Compound & Space group & System & Method & Remark & Result \\
\hline
wurtzite ZnO & P63mc & Au on Zn's site, net spin 1 μB at charge +2 and 0 μB at charge +1 & HISS & such values missed their lab check & E(q = +2, R_eq of q = +1) − E(q = +2, R_eq of q = +2) 0.72 eV; Huang-Rhys parameter for charge state +2, from the relaxed geometry of charge state +1 22; effective vibrational energy ħΩ of the charge +2 state along the +2/+1 configuration coordinate 27 meV; E(q = +1, R_eq of q = +2) − E(q = +1, R_eq of q = +1) 0.84 eV; Huang-Rhys parameter for charge state +1, from the relaxed geometry of charge state +2 22; effective vibrational energy ħΩ of the charge +1 state along the +2/+1 configuration coordinate 33 meV \\
gallium arsenide & - & substitutional iridium impurity at the gallium site (IrGa), total magnetization (μB): 2 for q = 0, 3 for q = -1 & HSE06 & the spin is unsure; such values missed their lab check & E(q = 0, R_eq of q = -1) − E(q = 0, R_eq of q = 0) 0.14 eV; Huang-Rhys parameter for charge state 0, from the relaxed geometry of charge state -1 10; effective vibrational energy ħΩ of the charge 0 state along the 0/-1 configuration coordinate 13 meV; E(q = -1, R_eq of q = 0) − E(q = -1, R_eq of q = -1) 0.15 eV; Huang-Rhys parameter for charge state -1, from the relaxed geometry of charge state 0 10; effective vibrational energy ħΩ of the charge -1 state along the 0/-1 configuration coordinate 14 meV \\